| Crystal | Symmetry | Case | Theory | Result | expt. |
|---|---|---|---|---|---|
| VH2 | Fm-3m | on the lattice of TiH2 | PBE | lowest optical-branch frequency at the BZ center (negative for an imaginary mode) 908.6 1/cm | - |
| 1T-NiTe2 | P-3m1 | -2% biaxial strain in the (0001) plane | PBE+D3(BJ) | lowest optical-branch frequency at the BZ center (negative for an imaginary mode) 92.32 1/cm | - |
| GaSe | - | sheet, +0.75% biaxial strain in its plane | r²SCAN | lowest optical-branch frequency at the BZ center (negative for an imaginary mode) 58.84 1/cm | - |
| Pb5Ge7 | P3 | - | PET-OMAD-S (machine-learned potential) | lowest optical-branch frequency at the BZ center (negative for an imaginary mode) 22.87 1/cm | - |
| NiGaZn2 | P4/mmm | - | PET-OMat-S (machine-learned potential) | lowest optical-branch frequency at the BZ center (negative for an imaginary mode) 40.85 1/cm | - |
| TaHfC2 | P-6m2 | - | PET-OMAD-S (machine-learned potential) | lowest optical-branch frequency at the BZ center (negative for an imaginary mode) 145.2 1/cm | - |
| zinc silicon nitride | R-3m | -2% biaxial strain in the (0001) plane | PBE | lowest optical-branch frequency at the BZ center (negative for an imaginary mode) 83.57 1/cm; orientationally averaged electronic relative permittivity εr,∞ 6.766; orientationally averaged refractive index in the long-wavelength limit 2.601; signed birefringence (nε − nω) 0.254 | ZnSiN2 (Pna21): refractive index 2.205 (film, at 676.4 nm, along c, TE max guided mode, assumed to be n_z) |
| SnGeO4 | - | nanosheet | PET-MAD-S 1.6 (machine-learned potential) | lowest optical-branch frequency at the BZ center (negative for an imaginary mode) 126.0 1/cm | - |